First-principles data

## CdPb$_4$S$_5$ [R-3m, No. 166]
LDA results
cell volume per atom: 23.5 A^3/atom

## BFCl$_2$ [Cmcm, No. 63], P = 1.5 GPa
PET-OMat-S+D3(BJ) (machine-learned potential) results
remark: without LO-TO splitting
highest optical phonon frequency at Γ: 1223 cm^-1

## CaAuAgGe2 [I-4m2], on the lattice of CaAuCuGe2
HSE06 results
average DOS within approximately ±0.2 eV of the Fermi level: 0.242 states/eV per atom

## Nb2GaAl3 [R-3m], on the lattice of Hf2GaAl3
HSE06 results
average DOS within approximately ±0.2 eV of the Fermi level: 0.524 states/eV per atom